First-principles data

crystal, theory, ideal work of separation (W_sep) [J/m2], closest atomic contact across the interface [angstrom], interface dipole barrier [eV]
CaTiO3(010) on top of BaO2(001), r²SCAN+rVV10, 1.54, 2.04, 1.25